Computed values

triclinic V3NaS6 [P-1] by r2SCAN -> incompressibility 31 GPa
hexagonal Ta2N [P-31m] by r2SCAN -> incompressibility 302 GPa [measured: Ta2N (phase not stated): bulk modulus 360 GPa]
MnMgO3 ilmenite by r2SCAN+U -> incompressibility 182 GPa
hexagonal MoCoN2 [P6_3/mmc] by PBEsol -> incompressibility 355 GPa
cubic WMn3N4 [P-43m] by r2SCAN -> incompressibility 131 GPa
trigonal FeZn2CuO4 [P-3m1] by r2SCAN -> incompressibility 155 GPa
hexagonal HgP2 [P6_3/mmc] by r2SCAN+rVV10 -> incompressibility 33 GPa
monoclinic HgCuO2 [P2_1/c] by r2SCAN -> incompressibility 75 GPa
orthorhombic Ni2FeGe3 [Pnma] by r2SCAN -> incompressibility 137 GPa
monoclinic PrH3 [C2/m] by PBEsol -> incompressibility 84 GPa
Ti2MnAl [Fm-3m] by r2SCAN -> incompressibility 131 GPa
orthorhombic Cr2VC [Cmcm] by r2SCAN -> incompressibility 302 GPa